LiPdGa2 in Fm-3m, on the lattice of LiPdAl2 by LAK → density of states within about 0.2 eV of the Fermi level 0.214 states/eV per atom, mean Fermi velocity 11.06 10⁵ m/s